Computed values

Within HSEsol, a neutral Cl monovacancy (VCl) in a sheet of AsSeCl (36 atoms per supercell) is found to have a calculated widest gap near the Fermi level of 0.801 eV, a net spin moment of the cell of 1 μB and a largest spin moment on one atom of 0.097 μB. Within HISS, a sheet of VPO5 (space group P4/nmm) (1 layer) is found to have an ionization potential of 9.54 eV.